First-principles data

r²SCAN+rVV10 gives the etch step (*Si)GeF3 → *SiF + GeF2(g) (GeF2 leaving; once the site has reacted with 2 F2; Ge in place of the reacting Si atom) on Si(100)-(2×1), with one F on each dimer atom (1.18 nm² cell) a length of the new Si-F bond in the product of 1.61 Å.